When the reaction Al-O-H* + Hf(NMe2)4 → Al-O-Hf(NMe2)3* + HNMe2 (next cycle's ligand exchange; following O-H* + AlMe3 → O-AlMe2* + CH4 and then O-AlMe2* + H2O → O-AlMe(OH)* + CH4 and then O-AlMe(OH)* + H2O → O-Al(OH)2* + CH4; the grafted Al is bonded to one O and one OH of the surface) on alpha-cristobalite SiO₂ (101) surface, single silanol coverage 4.9 /nm² (surface supercell of 1.63 nm²) is calculated with HSE06-D3(BJ)//r²SCAN+rVV10 (remark: r2SCAN+rVV10 missed its lab check on barriers; a barrierless path may exist; a higher saddle may lie on the way; a lower path may exist; other bonds change too), the activation energy from the adsorbed state is 0.70 eV, the TS energy vs. separated reactants is -1.44 eV, the reverse activation energy from the adsorbed products is 0.82 eV and the Ea,overall incl. desorption (largest energy increase from any state to a later one) is 1.54 eV. We ran optB88-vdW//r²SCAN+rVV10 on the reaction C6H5S* + H* → PhSH at a full inhibitor layer of benzenethiol (bound by PhSH + OH* → C6H5S* + H2O; 4.2 per nm²) on amorphous HfO2 with 6.7 OH per nm² (1.19 nm² cell) (remark: r2SCAN+rVV10 missed its lab check on layers' densities and losses; one patch of a glass that a learned potential made) and found that its reaction barrier is 0.50 eV, its reaction energy to the adsorbed products is 0.13 eV, its energy change of reaction, with the gaseous product released from the surface is 1.48 eV and its desorption energy of the gaseous by-product is 1.35 eV. We ran r²SCAN+rVV10 on the reaction Si-H* + MoO2Cl2 → Si-(MoO2Cl2·H)* on Si(110) at 1 ML H coverage (one H on every top-layer Si) (supercell area of 1.25 nm²) (remark: this method missed its lab check on barriers) and found that its activation barrier from the adsorbed state is 0.82 eV and its apparent activation energy relative to the separated reactants is 0.47 eV. When the reaction H2O(g) → OH* + H* (dissociative adsorption) at neighbouring atoms of two dimers in one row (bare Ge and bare Ge) on clean Si(001)-2×1 (2.36 nm² cell) is calculated with RPBE//r²SCAN+rVV10 (remark: r2SCAN+rVV10 missed its lab check on barriers; a state with two lone dangling bonds may have a lower, spin-polarized form; the adsorbed state is at another site), the activation energy from the adsorbed state is 1.08 eV. When the reaction BuNH2 → C4H10N* + H* (by C-H scission; BuNH2 = butylamine) on bare tungsten(110) (supercell area of 1.13 nm²) is calculated with r²SCAN+rVV10 (remark: this method missed its lab check on barriers), the activation barrier from the adsorbed state is 0.55 eV and the apparent activation energy relative to the separated reactants is -1.25 eV. We ran rev-vdW-DF2//r²SCAN+rVV10 on the reaction Ge-H* + SiH2Cl2 → Ge-Cl* + SiH3Cl on Ge(100)-(2×1) with H-Ge-Ge-H surface dimers (one H per dimer atom) (supercell area of 1.28 nm²) (remark: r2SCAN+rVV10 missed its lab check on barriers) and found that its activation barrier from the adsorbed state is 1.16 eV and its apparent activation energy relative to the separated reactants is 0.90 eV. When the etch step (*N)2(*NH)GeF + H2O(g) → (*N)2GeF(OH)···*NH2 (H2O adding across the Ge-N back bond (to *NH); Ge in place of the reacting Si atom) on β-phase Si₃N₄ (0001) surface functionalized with NH₂ at 6.0 groups/nm² and NH at 6.0 groups/nm² (in-plane cell area of 1.50 nm²) is calculated with HSE06-D3(BJ)//r²SCAN+rVV10 with a CCSD(T) cluster correction (remark: r2SCAN+rVV10 missed its lab check on barriers), the activation energy from the adsorbed state is 1.63 eV, the ETS (relative to separated reactants) is 1.19 eV and the activation energy of the reverse reaction is 0.81 eV. When the reaction O-H* + InMe3 → O-InMe2* + CH4 (first ligand exchange) on hydroxylated monoclinic ZrO2(-111), with 4.5 bridging OH per nm² (simulation cell of area 1.33 nm²) is calculated with HSE06-D3(BJ)//r²SCAN+rVV10 (remark: r2SCAN+rVV10 missed its lab check on barriers), the activation energy from the adsorbed state is 0.87 eV, the energy of the transition state with respect to the infinitely separated reactants is -0.65 eV, the reverse activation energy relative to the adsorbed products is 1.79 eV and the overall ΔE‡ including the desorption step (greatest rise from any state to any that follows it) is 0.87 eV.